MgCl2(10-14), reaction Mg(OH)2* → Mg vacancy + Mg(OH)2(g) at a top Mg atom (originally bonded to 5 Cl), surface unit cell of 1.56 nm² by RPBE//r²SCAN+rVV10 (remark: not checked against measurements) => etch product desorption energy 3.68 eV
nickel disilicide (NiSi2), [11-2]-oriented open step edge on the (111) face, fluorite structure, unreconstructed, Si-Ni-Si trilayer-terminated terraces, single-layer step, vicinal (597) surface, terrace width 13.3 Å, most stable edge termination in PBEsol at mid-range chemical potentials, lowest-coordinated atom 5-fold Si, stoichiometric by PBEsol (remark: such dipoles came out smaller than the few measured ones) => step dipole moment per repeat unit (positive when it reduces the work function) -0.469 D
amorphous Ga-Zn mixed oxide with a molar Ga-to-Zn ratio of 1:5, O atom (bonded to 1 Ga and 2 Zn; 2.75 Å from the defect) at an O vacancy (charge +2; the missing O was bonded to 4 Zn; nearest metals Zn at 2.3 Å, Zn at 2.4 Å, Zn at 2.6 Å, Zn at 3.3 Å and Zn at 3.4 Å) by HSE06 on r²SCAN geometries (remark: such values missed their lab check; a learned potential made the glass) => C_Q(¹⁷O) 4.08 MHz
reaction Al(EtCp)I* → AlI* + (EtCp)* on Al-terminated NiAl(100) by harmonic transition-state theory on rev-vdW-DF2 (remark: this method missed its lab check on barriers; the barrier may be far too high, as the path may not begin at the reactant's lowest pose) => 300 °C reverse rate constant per site at unit coverages, log10(k/s⁻¹) 0.7
interstitial Y in amorphous ZrO2, charge state +3, averaged over cells by PBEsol on r²SCAN geometries (remark: not checked against measurements; a learned potential made the glass; a lower path may be missing) => migration barrier over 10 Å from the lowest-energy site 4.24 eV
the gas-phase protolysis Al(CH3)3 + (CH3)2NNH2 → Al(CH3N(CH3)NH)(CH3)2 + CH4 by ωB97X-D3(BJ) => ΔS_rxn at 298 K and 1 bar -38.5 J/(mol K), ΣZPE(products) − ΣZPE(reactants) -0.9 kJ/mol
OH-terminated α-cristobalite SiO2(101) with 4.9 single Si-OH groups per nm², band of the Si-O stretch of OH bonded to Si (mixed with the motion of the slab's own bonds; the lower in wavenumber of 2 such; 2 modes per cell) at the reacting site after the step O-H* + SiMe2(NMe2)2 → O-SiMe2(NMe2)* + HNMe2, 1.6 nm² supercell by PBEsol (remark: the product may have lower forms) => average bond length for the stretching mode 1.638 angstrom
hafnium(IV) oxide (HfO2) in Pca2_1, titanium-on-hafnium substitution paired with a vacancy on the oxygen sublattice (TiHf–VO), charge state -2, S = 1, O site with 4 Hf neighbors at 2.18 Å on average, approximate C1 symmetry by r²SCAN on HSE06 geometries (remark: the electron may be partly the host's own) => total hafnium spin population 0.18 electrons, total oxygen spin population 0.27 electrons, total titanium spin population 1.55 electrons
α-quartz germanium(IV) oxide, magnesium-on-germanium substitution (MgGe), net spin moment: 4 μB for charge +2, 3 μB for charge +1, metastable defect configuration for charge +1 by r²SCAN (remark: it has rearranged away from the named sites; the same atoms are lower as another defect; the spin is unsure; one charge would lose its carrier to a band; such energies were too low in their lab check) => vertical emission energy for radiative capture of an electron by the defect in charge state +2 3.39 eV, vertical photoionization energy for hole emission from charge state +2 0.83 eV
clean GaAs(110) surface, N atom (in FN; bonded to F, and to As and Ga of the surface) of reacted NF3 (split into FN (on As and Ga) and 2 × F (on Ga)), adsorbate coverage of 0.74 per nm² by PBEsol ΔSCF on r²SCAN+rVV10 geometries (remark: not checked against measurements; other products may be lower; less sure, as electrons probably drifted into a level that the hole pulls down) => N 1s core-level shift with respect to N bound to 3 F atoms in gaseous NF3 -10.03 eV
gas-phase MoCl6 fragmenting into MoCl5 and atomic chlorine by CCSD(T)//ωB97X-D3(BJ) (remark: not checked against measurements; some of this molecule's thresholds have a large triples correction) => bond dissociation energy at 0 K 1.27 eV
hydrogen interstitial defect in a-In-Zn-O, In/Zn = 1/1, number of atoms: 162, sample index: 5, Fermi level: CBM, reference: ½H2 by HISS (remark: a learned potential made the glass; not checked against measurements; includes a lasting rearrangement of the glass) => most-stable-site formation energy (charge -1, OH plus two adjacent trapped electrons) 0.10 eV
interfacial N dangling bond backed by two Ga and one Al, with F added, in SiO2 on the polar faces of Al0.25Ga0.75N, in the Al0.25Ga0.75N, 1.1 Å away from interface 2 with SiO2, nitrogen face (000-1) by HSE06 (remark: one site in one model; a lower structure may be missing; the passivant doesn't stay bonded at the defect; the defect moves or rebonds away from this site; this method missed its lab check) => ε(0/-1) − E_VBM, Al0.25Ga0.75N 2.15 eV, ε(-1/-2) − E_VBM, Al0.25Ga0.75N 2.37 eV
amorphous In2O3, O atom (bonded to 4 In at 2.17 to 2.31 Å), defect-free, quenched sample 6 by r²SCAN with semicore states (remark: such values missed their lab check; a learned potential made the glass) => C_Q(¹⁷O) -1.80 MHz
c-boron nitride, magnesium-on-boron substitution paired with a vacancy on the nitrogen sublattice (MgB–VN), charge -1, spin 1/2, about Cs symmetry, nucleus: N with 4 B at 1.54 to 1.59 Å, 4.12 Å from the atom with the most spin, mean of 2 alike by HSE06 => atomic p spin population ρp (PAW sphere) 0.010 electrons
amorphous In-Zn mixed oxide with a molar In-to-Zn ratio of 5:1, O atom (bonded to 3 In; to 4 In without the defect; 2.79 Å from the defect) at an O vacancy holding one H (charge +1; as H on metal; the missing O was bonded to 4 In; nearest metals In at 2.0 Å, In at 2.3 Å, In at 2.5 Å, In at 2.9 Å and Zn at 3.4 Å) by r²SCAN (remark: such values missed their lab check; a learned potential made the glass; the sign means little, as η is near 1) => C_Q(¹⁷O) 4.19 MHz, quadrupolar asymmetry parameter ηQ 0.95
elementary step CH3OH* ⟶ CH3O* + H* on a Ru(10-15) surface precovered with 2,3-dimethylbutadiene at 1.2 nm⁻², 1.69 nm² cell, dmbd: 2,3-dimethylbutadiene by r²SCAN+rVV10//rev-vdW-DF2 (remark: the same calculation in rev-vdW-DF2 missed its lab check on clean surfaces' barriers) => activation energy from the adsorbed reactant 0.49 eV, Ea,rev (from separately adsorbed products) 1.52 eV
gaseous SO(OH), name: hydroxooxosulfur by binary-encounter-Bethe (BEB) theory on G0W0 levels//ωB97X-D3(BJ) (remark: not checked against measurements) => electron collisional ionisation rate coefficient in a Maxwellian plasma with kT_e = 2 eV 1.2e-16 m³/s, electron collisional ionisation rate coefficient in a Maxwellian plasma with kT_e = 3 eV 9.7e-16 m³/s, electron collisional ionisation rate coefficient in a Maxwellian plasma with kT_e = 5 eV 6.8e-15 m³/s, electron collisional ionisation rate coefficient in a Maxwellian plasma with kT_e = 10 eV 3.9e-14 m³/s
reaction Ti(CH3)2Cp2(g) + 3/2 SiH3Cl(g) → TiSi(s) + 16/7 CpH(g) + 1/2 SiHCl3(g) + 2 H2(g) + 4/7 CH4(g) by r²SCAN+rVV10//rev-vdW-DF2 (remark: this method missed its lab check, putting depositions too far uphill) => ΔE_elec of reaction 0.80 eV, Gibbs free energy change at 200 °C for gaseous reactants and products each at 1 bar -1.07 eV, Gibbs free energy change at 300 °C for gaseous reactants and products each at 1 bar -1.43 eV, Gibbs free energy change at 400 °C for gaseous reactants and products each at 1 bar -1.78 eV
H_i near the a-La2O3/a-SiO2 interface, z = 4.0 Å into a-La2O3 (z = 0 at interface 1), nearest bonded atoms 1 O at q = +2 and 2 La at q = -1 by TASK (remark: one site in one model; shallow levels aren't counted; its depth differs with its charge) => equilibrium charge state for EF = E_VBM of a-La2O3 1 e, stable charge state at the CBM of amorphous La2O3 -1 e
Ti3AlC(001)/amorphous HfO2/Ti3AlC(001), C atom (bonded to 6 Ti at 2.07 to 2.12 Å; 2.9 Å from the defect's centre; 2.0 Å into the electrode from the electrode's outer plane) at interstitial H (4.0 Å into the electrode from the electrode's outer plane) in a stack by r²SCAN (remark: one small model of the interface; the stack's own moments are left out) => ground-state Bader charge of C -2.30 e
zinc-blende GaP in F-43m, Hf on Ga's site, charge 0, spin 1/2, about D2 symmetry, nucleus: P with 4 Ga at 2.35 to 2.36 Å, 5.99 Å from the atom with the most spin, mean of 4 alike by DD-PBE0 on HSE06 geometries => ∫(ρ↑ − ρ↓) dV over the atom's Voronoi cell 0.007 electrons
wurtzite gallium mononitride, manganese-on-gallium substitution paired with fluorine at an interstitial site (Mn(Ga)–F(i)), charge +2, spin 1/2, about Cs symmetry, nucleus: Mn with 4 N at 1.56 to 1.90 Å, part of the defect and with the most spin by DD-PBE0 on HSE06 geometries (remark: not checked against measurements; may be spin-contaminated) => nuclear quadrupole coupling constant of ⁵⁵Mn -29.4 MHz
transition state in the aqueous cleavage of the Hf-N bond of Hf(OH)3-NH2 (a cluster model of the oxidised surface of a nitride of Hf) by acid hydrolysis with H3O⁺, 3 further explicit waters, etchant at 1 mol/L, hydrolysis; at this point: Hf-N breaks by ωB97M-V/SMD//B3LYP-D4 => Wiberg index of the scissile Hf–N bond to the leaving group 0.12
platinum dialuminide (PtAl2) in Fm-3m, CaF2-type, under pure shear stress on (111) along [1-10] by r²SCAN (remark: past the first instability in r2SCAN) => lowest Christoffel eigenvalue ρv² over all propagation directions at 10.5% shear strain 7.5 GPa
pristine AlN(10-10), etch step CF3I(g) → CF2 (on 1 Al) + F (on 1 Al) + I (on 1 Al), where the CF2 is held only through its F, with no bond from its C to the surface (CF3I breaking its C-I bond), 0.93 nm² supercell by r²SCAN+rVV10 => calculated HOMO–LUMO gap of the thin slab before the step, including surface states 3.12 eV, calculated thin-slab band gap including surface states at the transition state 1.00 eV
reaction 2 Ni(CH2CHCH2)2(g) + 13/2 [AlH(CH3)2]2(g) → Ni2Al3(s) + 4 Al(CH2CHCH2)(CH3)2(g) + 6 Al(CH3)3(g) + 13/2 H2(g) by ωB97M(2) with measured sublimation enthalpies and rev-vdW-DF2's formation energy of the solid (remark: the same calculation in ωB97M-V missed its lab check) => reaction enthalpy at 298 K 1.83 eV
Pb-substituted perovskite CaTiO3 (1 Pb on Ca sites per 8 formula units), at zero stress, Pm phase, pseudocubic a ≤ b ≤ c by PBEsol on r²SCAN+rVV10 geometries (remark: this method missed its lab check) => ε∞,aa 6.53, ε^∞_bb 6.46, optical permittivity ε∞ along c 6.42
θ-aluminum(III) oxide in C2/m, magnesium-on-aluminum substitution paired with a silicon-on-aluminum substitution (MgAl–SiAl), charge -1, spin 1/2, on the Al site with 4 O at a mean 1.77 Å and the Al site with 6 O at a mean 1.93 Å, about C1 symmetry, nucleus: Al with 6 O at 1.82 to 2.05 Å, 3.31 Å from the atom with the most spin by HSE06 (remark: this charge is never the stable one) => aluminum-27 nuclear quadrupole coupling eQV_zz/h 2.50 MHz, electric field gradient asymmetry parameter 0.72, ∫(ρ↑ − ρ↓) dV over the atom's Voronoi cell 0.017 electrons, s-projected spin magnetization within the atom's PAW sphere 0.008 electrons, atomic p spin population ρp (PAW sphere) 0.008 electrons, atomic d spin population ρd (PAW sphere) 0.003 electrons
missing oxygen atom in amorphous In-Si oxide with an In-to-Si atomic ratio of 5:1, EF at the CBM, referenced to ½O2 by HISS (remark: a learned potential made the glass; not checked against measurements; some of its traps are shallow in r2SCAN, and may ionise in a larger cell) => standard deviation of the site-dependent formation energy for the charge state q = 0 0.69 eV
Mg substitution for Ni at the (011) TB in MnP-type NiSi, solute coverage of one atom per 0.66 nm² by RPBE (remark: not checked against measurements) => Rice-Wang ΔW_sep per solute, no solute migration to a better surface site after cleavage (< 0 embrittling) -1.12 eV
the gas-phase ion-pair formation e⁻ + SbH2(OSiMe3) → SbH2⁻ + OSiMe3⁺ (rearranged) + e⁻ by PBE0-D3(BJ)//ωB97X-D3(BJ) (remark: not checked against measurements) => 0 K thermochemical limit for the reaction 8.01 eV